{"formula": "orthorhombic TiNbPtAl₃", "sg": "Amm2", "xc": "HSE", "calculated E_gap [eV]": 0.0}
{"formula": "tetragonal MgCdPb₂As₄", "sg": "I4̄", "case": "in the MgCdPb₂P₄ lattice", "xc": "HSE", "calculated E_gap [eV]": 0.4}
{"formula": "cubic NaAu₃TiS₄", "sg": "P4̄3m", "xc": "LAK", "calculated E_gap [eV]": 0.6}
{"formula": "BeZn4S4Se", "sg": "Imm2", "xc": "HISS+SOC", "calculated E_gap [eV]": 3.8}
{"formula": "orthorhombic LaIBr₂", "sg": "Cmc2₁", "xc": "HSE06+D3(BJ)", "calculated E_gap [eV]": 3.4}
{"formula": "orthorhombic LaAt₃", "sg": "Cmcm", "xc": "DD-r²SCANH", "calculated E_gap [eV]": 2.6}
{"formula": "orthorhombic TaRuRhNi", "sg": "Pmmm", "xc": "HSE", "calculated E_gap [eV]": 0.0}
{"formula": "tetragonal MgHg₂ZnS₄", "sg": "I4̄2m", "xc": "HSE", "calculated E_gap [eV]": 1.8}